Q: What does DFT-PBEsol give for BaSrHfZrO6 (F-43m)?
A: The ω_max(Γ) of the simulation cell is 835.6 1/cm.

Task: estimate the r²SCAN+D3(BJ)-ATM result for Sr2PoS (P4/mmm, #123).
Answer: ω_max(Γ) of the simulation cell 166.7 1/cm and excess enthalpy over a mechanical mixture of Fm-3m SrPo and Fm-3m SrS 152.4 meV per atom

Q: What does MACE-MPA-0 (machine-learned potential) give for ScAl2B3N6 (P31m)?
A: The ω_max(Γ) of the simulation cell is 1003 1/cm.

Task: estimate the SevenNet-0 (machine-learned potential) result for ordered Sn0.75Si0.25O2 (P3, #143).
Answer: ω_max(Γ) of the simulation cell 1046 1/cm

Task: estimate the PET-OMat-S (machine-learned potential) result for In8Bi4SeS3 (C222, #21).
Answer: ω_max(Γ) of the simulation cell 180.1 1/cm

Task: estimate the PET-OMAD-S+D3(BJ) (machine-learned potential) result for AgAuSnS2Te (Cc).
Answer: ω_max(Γ) of the simulation cell 406.8 1/cm

Q: What does MACE-MPA-0 (machine-learned potential) give for Ca2AlGa3B4O14 (R3)?
A: The ω_max(Γ) of the simulation cell is 1224 1/cm and the excess enthalpy over a mechanical mixture of R-3c CaAl2B2O7 and R-3c CaGa2B2O7 is -0.823 meV per atom.

Q: What does DFT-PBEsol give for Ca3CdO2S2 (Pmm2)?
A: The ω_max(Γ) of the simulation cell is 427.0 1/cm.